{"compound": "Ag6Sn5", "space_group": "C2/c", "system": "neutral Ag interstitial (Ag_{i}), 44-atom supercell", "method": "r2SCAN", "DOS within ~0.4 eV of EF [states/eV per atom]": 0.347}
{"compound": "NbS", "space_group": "P3m1", "system": "Ce substituting for Nb, 1 in 18", "method": "r2SCAN", "DOS within ~0.4 eV of EF [states/eV per atom]": 0.668}
{"compound": "TiSn2S6", "space_group": "P-31m", "method": "r2SCAN+D3(BJ)", "remark": "doubtful: the cell and its end members may not have kept one structure", "SnS2–TiS2 mixing energy (P-3m1 endmembers as reference) [meV atom⁻¹]": 76.99}
{"compound": "Ra2IBr7", "space_group": "P1", "method": "PBEsol", "electron effective mass [m0]": 0.87}
{"compound": "AcGaF6", "space_group": "R-3m", "system": "(11-20) surface, 7.1 Å film", "method": "HSE06", "average nearest-neighbor distance ⟨dNN⟩ [Å]": 1.982, "film thickness measured between the outermost atomic centers [Å]": 6.141, "shortest interatomic distance [Å]": 1.856}
{"compound": "NbMoCoAl9", "space_group": "P312", "system": "neutral Nb-on-Al antisite defect (NbAl) (site 1 of 4), 36-atom supercell", "method": "PBEsol", "DOS within ~0.4 eV of EF [states/eV per atom]": 0.627, "spin polarization near EF [%]": -0.94, "maximum atom-resolved spin moment [μ_B]": 0.564}
{"compound": "Cr2CoGe", "space_group": "F-43m", "method": "PBEsol+DMFT", "largest local d moment surviving at long times in the paramagnet [μ_B]": 1.054, "instantaneous d-shell moment (maximum over sites) [μ_B]": 2.166, "quasiparticle mass enhancement": 1.871}
{"compound": "Cu2CdSiS3Se", "space_group": "Cm", "system": "(010) surface, 11.6 Å film", "method": "HISS", "calculated minimum direct band gap [eV]": 2.957}
{"compound": "MnCoO4", "space_group": "Imma", "system": "(110) surface, 4.0 Å film", "method": "PBEsol", "surface energy γ [J m-2]": 0.91}
{"compound": "Rh2PdSi2", "space_group": "P4/mbm", "system": "neutral C interstitial, 30-atom cell", "method": "PBEsol", "maximum host-atom displacement Δr_max [Å]": 0.171}
{"compound": "Cs3K2AuAs2(11-20) slab", "space_group": "R-3m", "system": "6.0 Å thick", "method": "N12", "remark": "doubtful: it includes the strain energy of another functional's geometry", "surface energy γ [J m-2]": 0.14}
{"compound": "Sr5Zn2(100) slab", "space_group": "C2/c", "system": "9.1 Å thick", "method": "PBEsol", "work function Φ [eV]": 2.51}
{"compound": "HfTa2MoC4(010) slab", "space_group": "C2/m", "system": "4.7 Å thick", "method": "WC", "work function Φ [eV]": 4.19}
{"compound": "SrMgZnCuSi2", "space_group": "C2/m", "method": "HSE06", "DOS within ~0.4 eV of EF [states/eV per atom]": 0.313, "SrMgZn2Si2–SrMgCu2Si2 mixing energy (P-3m1 endmembers as reference) [meV atom⁻¹]": 4.900}
{"compound": "GaAl5P4As2", "space_group": "P3m1", "method": "r2SCAN", "E_f [eV/atom]": -0.67}
{"compound": "HgCdSTe", "space_group": "R3m", "system": "As substituting for S, 1 in 7", "method": "r2SCAN+D4", "remark": "doubtful: it includes the strain energy of another functional's geometry", "substitution energy E_sub [eV]": 1.26}